Computed values

clean C54-TiSi<sub>2</sub>(001), Si atom (bonded to 3 C and Cl) of intact adsorbed SiMe3Cl, surface coverage 0.64 nm⁻² by r2SCAN on r2SCAN+rVV10 geometries (remark: the thin slab distorts; the surface is metastable, as it has a lower form; at best metastable, as a reacted form is lower) → net Bader charge of the silicon atom in the ground state 2.78 e, Bader charge on Si in the core-hole state, including the charge of the hole 1.75 e, gain in QTAIM electron population of the adsorbate due to the core hole (exaggerates the charge transfer) 0.65
MnCl<sub>2</sub>(s) in R-3m, etch reaction MnCl2(s) + NH3(g) → MnCl2(NH3)(g) by RPBE//r2SCAN+rVV10 (remark: only r2SCAN+rVV10 has a lab check's verdict) → overall energy of reaction per atom etched 0.09 eV
electron-impact ion-pair formation from gas-phase HOCl giving ClO⁺ and H⁻ by PBE0-D3(BJ)//ωB97X-D3(BJ) (remark: not checked against measurements) → reaction threshold energy from thermochemistry at 0 K 14.01 eV
C40 NbSi<sub>2</sub>(10-10)-Si surface, clean and flat, cut with its top layer 0.66 Å above the next (Si) layer, termination variant 1, primitive surface cell by r2SCAN (remark: not checked against measurements) → fraction of electron reflection that is interband 0.17
a free-standing (100) film of 10 cation layers cut from tetragonal (P42/nmc) HfO2, indexed on a 3.6 × 3.6 × 5.2 Å cell, bare by one-shot HSE06 on r2SCAN+rVV10 orbitals and geometries (remark: this method missed its lab check; it may have no barrier to the lower form; only metastable; the k-mesh can miss a band edge) → ionization energy from the bulk VBM averaged over both surfaces 7.91 eV
Al<sub>2</sub>Cu in I4/mcm, missing Cu atom (VCu) by PBEsol + dilute-defect thermodynamics (remark: not checked against measurements) → low-temperature effective formation energy at exact stoichiometry 0.89 eV
C in Fd-3m, Si–H complex (Si<sub>C</sub>–H<sub>i</sub>), charge state +1 by r2SCAN (remark: such values missed their lab check) → initial-state C 1s BE shift vs. pristine bulk (one atom, 3.2 Å from defect center) 1.12 eV, initial-state C 1s BE shift vs. pristine bulk (one atom, 3.5 Å from defect center) 0.92 eV
amorphous In-Ga-Zn oxide (In:Ga:Zn = 1:3:2), Ga atom (bonded to 4 O; 3.95 Å from the defect) at interstitial H (charge +1; as a hydroxyl; nearest metals Ga at 2.4 Å, Zn at 2.5 Å, Ga at 2.9 Å, In at 3.0 Å and In at 3.0 Å) by LAK on r2SCAN geometries (remark: such values missed their lab check; a learned potential made the glass) → C_Q(⁷¹Ga) 17.9 MHz